DFT results

When gaseous FeBr2(CO)⁺ (sextet, cation of: dibromo(carbonyl)iron) is calculated with PBE0-D3(BJ)//ωB97X-D3(BJ) (remark: the quartet is spin-contaminated, so the true gap may differ much), the E$_{el}$(quartet) − E$_{el}$(sextet) is 0.48 eV.
When gaseous Mo(CO)(CNMe)⁺ (sextet, cation of: carbonyl(methyl isocyanide)molybdenum) is calculated with B2GP-PLYP-D3(BJ)//ωB97X-D3(BJ), the E$_{el}$(quartet) − E$_{el}$(sextet) is 0.30 eV.
We ran B2GP-PLYP-D3(BJ)//ωB97X-D3(BJ) on gaseous Fe(acac) (name: (acetylacetonato)iron) (remark: a ground state's spin is unsure) and found that its E$_{el}$(quartet) − E$_{el}$(sextet) is 0.45 eV.
We ran B2GP-PLYP-D3(BJ)//ωB97X-D3(BJ) on gaseous Mo(PH3)⁻ (sextet, anion of: (phosphine)molybdenum) (remark: the quartet is spin-contaminated, so the true gap may differ much; the ion is at best metastable) and found that its E$_{el}$(quartet) − E$_{el}$(sextet) is 0.36 eV.